Computed values

BLYP gives AlCo$_5$ [Amm2] an average DOS within approximately ±0.4 eV of the Fermi level of 1.187 states/eV per atom, a spin polarisation of the electronic states near the Fermi level of -59.44 % and a maximum site-projected spin moment of 1.371 Bohr magnetons.